{"compound": "hexagonal boron nitride", "system": "+3% equibiaxial strain in (0001)", "method": "vdW-DF", "electron band mass [m_0]": 0.54}